Er3CuGe3 (space group C2/m) by r2SCAN -> mean atomic volume 20.1 Å³/atom